We ran HSE06 on K3TlU2Te6 (space group C2/m) and found that its calculated lowest direct bandgap is 1.14 eV.
When C16H12O11U (space group No. 2) is calculated with r2SCAN+rVV10, the calculated lowest direct bandgap is 2.37 eV and the calculated band gap in the presence of spin-orbit coupling is 2.23 eV.